Simulation summary

When the reaction O-H* + Ir(acac)3 → O-Ir(acac)2* + Hacac (Ir(acac)3 = tris(acetylacetonato)iridium) at a full inhibitor layer of (dimethylamino)trimethylsilane (bound by SiMe3(NMe2) + H* → SiC3H9* + C2H7N; 2.8 per nm²), less one molecule per cell, on amorphous SiO2 surface bearing 4.1 OH groups per nm² (surface cell area 1.45 nm²) is calculated with optB88-vdW//r2SCAN+rVV10 (remark: not checked against measurements; from a constrained structure, not a true saddle; one patch of a glass that a learned potential made; the slab has a lower form; the top may be a constrained point on the way into the layer), the transition-state level, with the zero of energy at the separated reactants is 0.80 eV.

When the reaction Mo(CO)6 → Mo(CO)6* (between the inhibitors) at a full inhibitor layer of butyl(dimethylamino)dimethylsilane (bound by SiMe2(nBu)(NMe2) → SiC8H20N* + ½ H2; 2.0 per nm²) on bare W(110) (1.48 nm² cell) is calculated with rev-vdW-DF2//r2SCAN+rVV10 (remark: not checked against measurements; the inhibitors move aside, over an unknown barrier; the top may be a constrained point on the way into the layer), the transition-state level, with the zero of energy at the separated reactants is 1.43 eV and the energy barrier with respect to the adsorbed state is 1.91 eV.

We ran ωB97M-V//r2SCAN+rVV10 on the reaction [C4H10N]H* + Ru(EtCp)2 → [C4H10N]Ru(EtCp)* + EtCpH (Ru(EtCp)2 = bis(ethylcyclopentadienyl)ruthenium) at a full inhibitor layer of butylamine (bound by BuNH2 → C4H11N*; 1.7 per nm²) on amorphous Si3N4 with 4.3 NH2 and 4.3 NH per nm² (1.16 nm² cell) (remark: not checked against measurements; a spectator ligand has slipped on or left its metal; an unconfirmed saddle; its edge-sharing tetrahedra may be unusually reactive; one patch of a glass that a learned potential made; other bonds change too; the slab has a lower form) and found that its transition-state level, with the zero of energy at the separated reactants is 2.98 eV and its energy barrier with respect to the adsorbed state is 4.27 eV.

When the reaction [C2H3O2]* + HfCpCl3 → Cl* + [C2H3O2]Hf(C5H5)Cl2* (HfCpCl3 = trichloro(cyclopentadienyl)hafnium) at a full inhibitor layer of acetic acid (bound by AcOH → C2H3O2* + ½ H2; 7.6 per nm²) on bare Ru(0001) (1.57 nm² cell) is calculated with rev-vdW-DF2//r2SCAN+rVV10 (remark: not checked against measurements; a higher saddle may lie on the way), the transition-state level, with the zero of energy at the separated reactants is 2.17 eV and the energy barrier with respect to the adsorbed state is 2.55 eV.

When the reaction Ru(PhEt)(Et-chd·H)* + H2 → RuH(PhEt)(Et-chd·H)* + H* (with that H on an atom that held the fragment) on amorphous Al2O3 with 7.2 OH per nm², carrying the product of O-H* + Ru(PhEt)(Et-chd) → O-Ru(PhEt)(Et-chd·H)* (1.11 nm² cell) is calculated with rev-vdW-DF2//r2SCAN+rVV10 (remark: not checked against measurements; a lower path may exist; one patch of a glass that a learned potential made; the reference surface relaxed to a lower form; the slab has a lower form; the surface rearranged as it relaxed), the transition-state level, with the zero of energy at the separated reactants is 0.77 eV.

When the reaction Hf(MeCp)2Me(OMe) → Hf(MeCp)2(OMe)* + Me* (Hf(MeCp)2Me(OMe) = methoxo(methyl)bis(methylcyclopentadienyl)hafnium) at a full inhibitor layer of 3-hexyne (bound by hexyne → C6H9* + ½ H2; 2.7 per nm²) on bare Cu(111) surface (surface cell area 1.48 nm²) is calculated with rev-vdW-DF2//r2SCAN+rVV10 (remark: not checked against measurements; an unconfirmed saddle; the inhibitors move aside, over an unknown barrier), the transition-state level, with the zero of energy at the separated reactants is 2.19 eV, the energy barrier with respect to the adsorbed state is 2.81 eV and the inhibitor-induced shift in transition-state energy (inhibited minus uninhibited surface, each at its best site) is 2.48 eV.

We ran ωB97M-V//r2SCAN+rVV10 on the reaction O-H* + Hf(NMe2)4 → O-Hf(NMe2)3* + HNMe2 (Hf(NMe2)4 = tetrakis(dimethylamido)hafnium) at a full inhibitor layer of methoxytrimethylsilane (bound by SiMe3(OMe) + H* → SiC3H9* + CH4O; 2.5 per nm²), less one molecule per cell, on amorphous HfO2 surface bearing 6.7 OH groups per nm² (surface cell area 1.19 nm²) (remark: not checked against measurements; from a constrained structure, not a true saddle; one patch of a glass that a learned potential made) and found that its transition-state level, with the zero of energy at the separated reactants is -1.36 eV and its inhibitor-induced shift in transition-state energy (inhibited minus uninhibited surface, each at its best site) is 0.77 eV.

We ran rev-vdW-DF2//r2SCAN+rVV10 on the reaction Mo(cht)(CO)3 → C10H7MoO3* + H* (by C-H scission, on the surface's metal atoms; Mo(cht)(CO)3 = tricarbonyl(cycloheptatriene)molybdenum) at a full inhibitor layer of butanethiol (bound by BuSH → C4H9S* + ½ H2; 5.6 per nm²) on bare TiN(100) (1.78 nm² cell) (remark: not checked against measurements; from a constrained structure, not a true saddle; other bonds change too; the inhibitors move aside, over an unknown barrier; the reference layer relaxed to a lower form) and found that its transition-state level, with the zero of energy at the separated reactants is 6.87 eV and its inhibitor-induced shift in transition-state energy (inhibited minus uninhibited surface, each at its best site) is 7.03 eV.